Relaxed structures from a DFT study of the reaction Si(SiH3)4(g) + H* → Si(SiH3)3* + SiH4(g) (exchange with a surface group; the two bonds swap partners) at a surface Si atom on H-covered Si(111)

They can include metastable forms and reference structures, such as a clean host or a free molecule. Learned potentials proposed many of the starting structures, and made any amorphous part.

A slab (H30Si77), relaxed in r2SCAN+rVV10 with the first 27 atoms held:
107
Lattice="11.5311 0 0 -5.7655 9.9862 0 0 0 32.5" pbc="T T F"
H 0 0 6
H 3.844 0 6
H 7.687 0 6
H -1.922 3.329 6
H 1.922 3.329 6
H 5.765 3.329 6
H -3.844 6.657 6
H 0 6.657 6
H 3.844 6.657 6
Si 0 0 7.49
Si 3.844 0 7.49
Si 7.687 0 7.49
Si -1.922 3.329 7.49
Si 1.922 3.329 7.49
Si 5.765 3.329 7.49
Si -3.844 6.657 7.49
Si 0 6.657 7.49
Si 3.844 6.657 7.49
Si 0 2.219 8.275
Si 3.844 2.219 8.275
Si 7.687 2.219 8.275
Si -1.922 5.548 8.275
Si 1.922 5.548 8.275
Si 5.766 5.548 8.275
Si -3.844 8.877 8.275
Si 0 8.877 8.275
Si 3.844 8.877 8.275
Si 0 2.219 10.624
Si 3.844 2.219 10.624
Si 7.688 2.218 10.623
Si -1.92 5.545 10.624
Si 1.922 5.547 10.625
Si 5.765 5.547 10.625
Si -3.843 8.876 10.625
Si 0.001 8.876 10.624
Si 3.842 8.876 10.624
Si 1.923 1.11 11.41
Si 5.767 1.11 11.408
Si 9.61 1.109 11.408
Si 0.002 4.437 11.415
Si 3.844 4.437 11.414
Si 7.688 4.436 11.408
Si -1.919 7.764 11.405
Si 1.922 7.765 11.413
Si 5.764 7.767 11.407
Si 1.923 1.111 13.763
Si 5.768 1.109 13.76
Si 9.611 1.108 13.76
Si 0.004 4.436 13.771
Si 3.844 4.437 13.768
Si 7.689 4.435 13.76
Si -1.918 7.762 13.754
Si 1.921 7.764 13.768
Si 5.763 7.767 13.759
Si 0.004 -0.001 14.547
Si 7.69 -0.001 14.546
Si -1.92 3.325 14.549
Si -3.844 6.658 14.531
Si -1.92 9.98 14.533
Si 1.925 3.326 14.565
Si 5.768 3.327 14.551
Si 0 6.655 14.561
Si 3.844 6.655 14.555
Si 0.005 0 16.899
Si 7.691 0 16.897
Si 1.928 3.322 16.924
Si 5.771 3.327 16.905
Si 9.61 3.324 16.9
Si -3.846 6.659 16.875
Si -0.005 6.655 16.919
Si 3.846 6.657 16.909
Si -1.919 9.976 16.878
Si -0.001 2.215 17.672
Si 3.857 2.198 17.656
Si 7.691 2.215 17.667
Si -1.938 5.544 17.652
Si 1.923 5.548 17.671
Si 5.776 5.551 17.658
Si -3.837 8.871 17.654
Si 0.002 8.882 17.66
Si 3.848 8.879 17.66
H 3.884 2.134 19.147
H -1.993 5.539 19.145
H -0.014 2.204 19.168
H 7.687 2.214 19.164
H 1.921 5.566 19.169
H 5.814 5.573 19.151
H -3.826 8.861 19.15
H -0.004 8.918 19.154
H 3.851 8.89 19.155
H 4.007 4.462 20.375
H -0.099 6.806 20.46
H 2.192 2.982 20.966
H -0.537 4.534 21.154
H 2.375 8.695 21.435
Si 3.178 3.959 21.498
H 4.472 7.503 21.47
Si -0.095 5.876 21.617
Si 3.208 7.743 22.215
H 4.076 3.253 22.45
Si 2.051 5.728 22.536
H -1.073 6.38 22.616
H 3.544 8.374 23.518
Si 1.867 5.288 24.821
H 1.143 4.011 25.05
H 3.216 5.184 25.433
H 1.121 6.383 25.492

A slab (H30Si77), relaxed in r2SCAN+rVV10 with the first 27 atoms held:
107
Lattice="11.5311 0 0 -5.7655 9.9862 0 0 0 32.5" pbc="T T F"
H 0 0 6
H 3.844 0 6
H 7.687 0 6
H -1.922 3.329 6
H 1.922 3.329 6
H 5.765 3.329 6
H -3.844 6.657 6
H 0 6.657 6
H 3.844 6.657 6
Si 0 0 7.49
Si 3.844 0 7.49
Si 7.687 0 7.49
Si -1.922 3.329 7.49
Si 1.922 3.329 7.49
Si 5.765 3.329 7.49
Si -3.844 6.657 7.49
Si 0 6.657 7.49
Si 3.844 6.657 7.49
Si 0 2.219 8.275
Si 3.844 2.219 8.275
Si 7.687 2.219 8.275
Si -1.922 5.548 8.275
Si 1.922 5.548 8.275
Si 5.766 5.548 8.275
Si -3.844 8.877 8.275
Si 0 8.877 8.275
Si 3.844 8.877 8.275
Si -0.001 2.219 10.624
Si 3.845 2.219 10.624
Si 7.688 2.218 10.623
Si -1.921 5.546 10.624
Si 1.922 5.547 10.626
Si 5.766 5.546 10.624
Si -3.843 8.876 10.624
Si 0.001 8.876 10.624
Si 3.843 8.877 10.624
Si 1.923 1.11 11.406
Si 5.768 1.109 11.41
Si 9.609 1.109 11.41
Si 0.001 4.437 11.413
Si 3.844 4.437 11.413
Si 7.688 4.435 11.41
Si -1.92 7.765 11.405
Si 1.922 7.766 11.413
Si 5.765 7.765 11.405
Si 1.924 1.11 13.756
Si 5.769 1.109 13.764
Si 9.608 1.109 13.764
Si 0.001 4.436 13.767
Si 3.845 4.436 13.767
Si 7.689 4.434 13.763
Si -1.918 7.763 13.756
Si 1.923 7.765 13.767
Si 5.764 7.765 13.755
Si -3.843 6.657 14.534
Si -5.762 9.984 14.535
Si -1.921 9.983 14.535
Si -1.92 3.327 14.556
Si 1.924 3.326 14.554
Si 5.767 3.326 14.556
Si 0.001 6.655 14.554
Si 3.846 6.656 14.552
Si 1.924 9.984 14.556
Si -1.92 3.326 16.911
Si 1.924 3.323 16.908
Si 5.767 3.326 16.91
Si -3.843 6.658 16.88
Si 0 6.655 16.908
Si 3.848 6.657 16.906
Si -5.761 9.983 16.881
Si -1.922 9.981 16.881
Si 1.924 9.983 16.91
Si -3.841 8.873 17.648
Si 0.003 2.206 17.661
Si 3.846 2.205 17.659
Si 7.69 2.216 17.672
Si 1.925 5.545 17.663
Si -1.93 5.551 17.659
Si 5.775 5.55 17.66
Si -0.006 8.878 17.661
Si 3.856 8.878 17.659
H -3.841 8.872 19.144
H 0.006 2.17 19.155
H 3.844 2.166 19.153
H 7.69 2.216 19.168
H 1.929 5.546 19.156
H -1.965 5.573 19.152
H 5.804 5.57 19.154
H -0.036 8.893 19.155
H 3.89 8.894 19.153
H -0.045 4.376 20.457
H 3.946 4.425 20.492
H 1.885 7.841 20.497
Si 3.649 4.152 21.92
Si -0.137 4.725 21.896
Si 2.258 7.715 21.928
H 3.275 2.72 22.059
H -1.194 5.756 22.067
H 3.687 8.095 22.079
H -0.532 3.507 22.651
H 4.882 4.401 22.712
Si 1.916 5.527 22.674
H 1.426 8.663 22.715
Si 1.895 5.511 25.009
H 1.923 4.114 25.515
H 0.667 6.175 25.517
H 3.08 6.232 25.543

A slab (H26Si76), relaxed in r2SCAN+rVV10 with the first 27 atoms held:
102
Lattice="11.5311 0 0 -5.7655 9.9862 0 0 0 32.5" pbc="T T F"
H 0 0 6
H 3.844 0 6
H 7.687 0 6
H -1.922 3.329 6
H 1.922 3.329 6
H 5.765 3.329 6
H -3.844 6.657 6
H 0 6.657 6
H 3.844 6.657 6
Si 0 0 7.49
Si 3.844 0 7.49
Si 7.687 0 7.49
Si -1.922 3.329 7.49
Si 1.922 3.329 7.49
Si 5.765 3.329 7.49
Si -3.844 6.657 7.49
Si 0 6.657 7.49
Si 3.844 6.657 7.49
Si 0 2.219 8.275
Si 3.844 2.219 8.275
Si 7.687 2.219 8.275
Si -1.922 5.548 8.275
Si 1.922 5.548 8.275
Si 5.766 5.548 8.275
Si -3.844 8.877 8.275
Si 0 8.877 8.275
Si 3.844 8.877 8.275
Si -0.001 2.221 10.624
Si 3.846 2.221 10.623
Si 7.688 2.219 10.621
Si -1.921 5.546 10.623
Si 1.922 5.548 10.626
Si 5.765 5.547 10.624
Si -3.843 8.877 10.627
Si 0.002 8.877 10.624
Si 3.842 8.877 10.623
Si 1.924 1.114 11.406
Si 5.768 1.111 11.409
Si 9.608 1.111 11.409
Si 0.002 4.438 11.414
Si 3.844 4.439 11.414
Si 7.689 4.436 11.409
Si -1.918 7.764 11.406
Si 1.922 7.766 11.414
Si 5.762 7.766 11.406
Si 1.926 1.118 13.757
Si 5.769 1.112 13.761
Si 9.607 1.111 13.761
Si 0.002 4.438 13.77
Si 3.845 4.439 13.77
Si 7.689 4.435 13.762
Si -1.915 7.76 13.757
Si 1.923 7.766 13.769
Si 5.758 7.765 13.757
Si 0.006 0.002 14.526
Si -3.846 6.66 14.526
Si -1.92 9.981 14.525
Si 7.687 0 14.555
Si -1.919 3.327 14.556
Si 1.924 3.335 14.565
Si 5.768 3.33 14.556
Si 0.007 6.654 14.565
Si 3.84 6.654 14.565
Si 0.011 0.003 16.868
Si 7.686 0.001 16.91
Si -1.919 3.326 16.911
Si 1.925 3.339 16.925
Si 5.77 3.331 16.911
Si 0.011 6.651 16.925
Si 3.836 6.652 16.925
Si 7.682 6.663 16.868
Si -1.922 9.976 16.867
Si 3.849 2.2 17.641
Si -1.936 5.555 17.642
Si -3.841 8.876 17.641
Si 3.86 8.888 17.641
Si 0.006 2.209 17.663
Si 7.69 2.219 17.675
Si 5.775 5.556 17.664
Si -0.008 8.879 17.663
Si 1.924 5.547 17.753
H 3.859 2.127 19.13
H -2.002 5.582 19.132
H -3.842 8.877 19.137
H 3.916 8.932 19.13
H 0.012 2.163 19.157
H 7.691 2.218 19.171
H 5.813 5.583 19.157
H -0.049 8.899 19.157
Si 1.927 5.545 20.119
H 4.683 3.918 20.697
H -0.861 3.974 20.709
H 1.957 8.742 20.707
Si 3.301 4 21.232
Si -0.094 5.128 21.242
Si 2.582 7.505 21.235
H 2.7 2.641 21.252
H -0.968 6.328 21.271
H 4.059 7.667 21.251
H 3.37 4.496 22.633
H 0.31 4.815 22.639
H 2.122 7.31 22.638
